Calculated properties

Mg11Mo12O48 in P-1, #2 | r2SCAN+U | volume 13.3 Å³ per atom